Task: estimate the DFT-HSE06 result for the oxygen self-interstitial (O_i) in HfZrO4 (Pc) (polar orthorhombic phase, Hf and Zr in alternate (001) planes, charge +1, spin 1/2, about C1 symmetry, nucleus: Zr with 7 O at 2.03 to 2.28 Å, 4.57 Å from the atom with the most spin) (remark: this charge is never the stable one).
Answer: quadrupole coupling eQVzz/h of ⁹¹Zr 17.8 MHz, field-gradient asymmetry η 0.62, net spin on the atom (in its Voronoi cell) 0.002 electrons, net s spin on the atom (in its PAW sphere) 0.001 electrons and net d spin on the atom (in its PAW sphere) 0.001 electrons